gaseous Si(OMe)3(OPh), name: trimethoxy(phenoxy)silane; G0W0@ωB97X-D3(BJ)//ωB97X-D3(BJ) (remark: not checked against measurements); IE of occupied level 22, numbered from the top with degenerate levels merged: 22.7 eV; IE of occupied level 23, numbered from the top with degenerate levels merged: 23.4 eV; IE of occupied level 24, numbered from the top with degenerate levels merged: 26.2 eV; IE of occupied level 25, numbered from the top with degenerate levels merged: 31.2 eV; IE of occupied level 26, numbered from the top with degenerate levels merged: 32.3 eV